| Crystal | Symmetry | Case | Method | Result |
|---|---|---|---|---|
| GeSi2O6 | C222 | - | HSE06@PBE | calculated smallest direct gap 6.455 eV |
| KCuBrI | R3m | at 1.5 GPa | GGA-PBE | calculated band gap 1.5 eV |